Simulation summary

According to DFT (HSE06), FeO (I-4m2, tetragonal) (start: HSE06) has a HSE06 band gap before the G0W0 quasiparticle correction of 1.43 eV. According to DFT (HSE06), InCrO3 (R-3, rhombohedral) (start: HSE06) has a HSE06 band gap before the G0W0 quasiparticle correction of 3.48 eV. At the DFT (HSE06) level, lambda-MnO2 (start: HSE06) shows a HSE06 band gap before the G0W0 quasiparticle correction of 3.13 eV. At the DFT (HSE06) level, perovskite KNiF3 (Pm-3m) (start: HSE06) shows a HSE06 band gap before the G0W0 quasiparticle correction of 6.22 eV. According to DFT (HSE06), rutile MnF2 (P42/mnm) has a HSE06 band gap before the G0W0 quasiparticle correction of 4.77 eV. According to DFT (HSE06), La2Mn2O3S2 (I4/mmm, tetragonal) (start: HSE06) has a HSE06 band gap before the G0W0 quasiparticle correction of 2.68 eV. According to DFT (HSE06), GaCrV2O6 (R3, rhombohedral) (start: HSE06) has a HSE06 band gap before the G0W0 quasiparticle correction of 2.62 eV.